Calculated properties

Calculations on hexagonal V$_{2}$AlAs$_{3}$ (vanadium aluminum arsenide) (P6$_{3}$/mmc, #194) with r2SCAN+rVV10 yield a maximum local magnetic moment of 1.70 Bohr magnetons, a magnetic polarization J of 0.00 T, a modulus of the electron spin polarization P(E$_{F}$) of 0.00 % and a FM stabilisation energy against the most favourable competing order of -112 meV per magnetic atom.